With LDA, we obtain for LaRuNiAs2 (space group No. 129) (remark: doubtful: it includes the strain energy of another functional's geometry) a ΔHf of -0.87 eV atom⁻¹.

Calculations on VFe2Pd6 (space group Fmmm) with r2SCAN (remark: doubtful) yield a ΔHf of -0.24 eV atom⁻¹.